Calculated properties

r2SCAN+rVV10 gives orthorhombic CaO6PbTi2 in Pmn21 a magnetization M of 0.00 μ_B/atom.